Task: estimate the SCAN+rVV10 result for ScPtPdZn (space group I-4m2).
Answer: V/N 15.2 Å3/atom

Task: estimate the vdW-DF2 result for HfTaCS (space group #187).
Answer: V/N 15.3 Å3/atom

Q: What does r2SCAN+rVV10 give for Zr₂TiAu (space group #123)?
A: The V/N is 19.8 Å3/atom.

Task: estimate the HSE result for Mg₃CdGe₈ (space group #166).
Answer: V/N 21.4 Å3/atom